Calculated properties

At the HSE06 hybrid DFT level, La on Hf's site next to Sn on Hf's site in monoclinic HfO2 (P21/c) (in its lowest form at each charge) (remark: the pair may not be bound; not checked against measurements) shows an algebraically smallest eigenvalue of P_ij, the elastic dipole tensor, in the -3 charge state with E_F at the valence-band edge (positive if the crystal expands) of 34.7 eV, a P_2 (principal elastic dipole components ordered P_1 ≤ P_2 ≤ P_3, positive = expansive), q = -3, E_F = E_VBM of 40.0 eV and a largest principal elastic dipole component, q = -3, Fermi level referenced to and set at the VBM (positive sign for lattice dilation) of 48.7 eV.

At the DD-r²SCAN level, C on Si's site next to C on Si's site in 3C-SiC (F-43m) (in its lowest form at each charge) (remark: not checked against measurements) shows an algebraically smallest eigenvalue of P_ij, the elastic dipole tensor, in the +2 charge state with E_F at the valence-band edge (positive if the crystal expands) of -30.1 eV, a P_2 (principal elastic dipole components ordered P_1 ≤ P_2 ≤ P_3, positive = expansive), q = +2, E_F = E_VBM of -26.8 eV and a largest principal elastic dipole component, q = +2, Fermi level referenced to and set at the VBM (positive sign for lattice dilation) of -7.4 eV.